Within PBEsol, a (110)-oriented surface of Pb2CdSeTe2 (#12) (12.5 Å film) is found to have an electron affinity of 4.01 eV.
A (100)-oriented surface of KMoPO5Cl (#129) (12.9 Å film) was studied in rMS-RPBEl, where its electron affinity equals 4.03 eV.
A (001) slab of RbAgS3 (about 10 Å thick (on the ordered crystal's own axes), with Te for the outermost S) was studied in r²SCAN, where its electron affinity equals 3.37 eV.
Within r²SCAN+rVV10, the (010) surface of Pb3Zn2S2Te3 (Cm) (4.1 Å film) is found to have an electron affinity of 3.38 eV.
A (010)-oriented surface of InGa3N2As2 (#8) (7.2 Å film) was studied in HSE06, where its electron affinity equals 4.27 eV.
The (11-20) surface of Ba2Ag2AsSb (P-6m2) (4.7 Å film) was studied in r²SCAN+D3(BJ)-ATM, where its electron affinity equals 2.59 eV.
Within SCAN+rVV10, a (100) slab of HgTlCl (about 9 Å thick (on the ordered crystal's own axes)) is found to have an electron affinity of 3.92 eV.
A (0001)-oriented surface of A-type holmium sesquioxide (11.5 Å film) was studied in PBEsol (remark: not the ground state; doubtful: the run may have ended in a false, metastable or unconverged electronic or spin state), where its electron affinity equals 4.73 eV.